Simulation summary

crystal	symmetry	case	method	result
monoclinic Pb3 Se4	C2/m	-	r2SCAN	density 7.311 g cm⁻³; average nearest-neighbour interatomic distance 2.907 angstrom; unit-cell parameter a 15.52 angstrom; unit-cell parameter b 4.192 angstrom; c lattice constant 7.238 angstrom; conventional unit cell angle β 115.2 deg
monoclinic Ag2 Al3 Cu1 O6	C2/m	-	r2SCAN	ΔHf -2.25 eV/atom
Ti2ZnN	P63/mmc	-2.4% uniaxial strain along [1-100]	r2SCAN	c lattice constant 13.41 angstrom; density 5.667 g cm⁻³; average nearest-neighbour interatomic distance 2.232 angstrom; shortest center-to-vertex distance in the N coordination polyhedron 2.043 angstrom; maximum first-shell N–neighbour separation r_max 2.068 angstrom; mean transverse normal strain 0.521 %
Ga7N3Sb3As	P1	-	LDA	N(E) within ~0.4 eV of EF 0.133 states/eV per atom
trigonal Ge5 O3 Zr1	P31m	-	r2SCAN	ΔHf -0.62 eV/atom
rhombohedral barium bismuth oxide	-	uniaxially strained by -0.8% along [0001]	PET-OMat-S (machine-learned potential)	lowest q = 0 optical phonon frequency ν_opt (minus sign if imaginary) -32.83 cm⁻¹
tetragonal La1 N1 Rh2 Si2	I4/mmm	-	OFR2	calculated band gap Eg 0.00 eV
GeAsSe	Pnna	+0.75% uniaxial strain along [010]	r2SCAN+D3(BJ)	maximum first-shell As–neighbour separation r_max 2.471 angstrom; mean transverse normal strain -0.217 %